HSE06 run on wurtz-stannite MgCu2SiS4 finished: calculated band gap = 3.10 eV [experiment: band gap 3.2 eV (orthorhombic)]